DFT results

We ran PBEsol on monoclinic Ta₂Se₃ (No. 11) (-3% isotropic strain within the (001) plane) and found that its calculated energy band gap is 0.0 eV.

We ran PET-MAD-S 1.6 (machine-learned potential) on Au2ZnSiS2Te2 (C2) and found that its E_f is -0.3 eV atom⁻¹.

We ran LDA on In2HfSiO7 (Cm) (+0.8% uniaxial strain along [001]) and found that its calculated direct gap E_g,dir is 2.675 eV.

When trigonal ZrMoGaC (No. 156) is calculated with MACE-MPA-0 (machine-learned potential), the volume is 15 Å^3/atom.

We ran PET-MAD-S 1.6+D3(BJ) (machine-learned potential) on Ag2HfCl6 (R-3) (remark: without LO-TO splitting) and found that its maximum zone-center phonon frequency (no LO-TO splitting) is 331 1/cm.

When monoclinic SrCd₂F₆ (No. 12) is calculated with SevenNet-0 (machine-learned potential), the incompressibility is 41 GPa.

When Ba2PbTe3 (P-3m1) is calculated with PET-OMat-S (machine-learned potential), the softest optical mode frequency at q = 0 (negative if unstable) is 33.66 1/cm.

When monoclinic Pt₆Cu₃AlIn₂ (No. 12) is calculated with HSE06, the average DOS within approximately ±0.4 eV of the Fermi level is 0.206 states/eV per atom.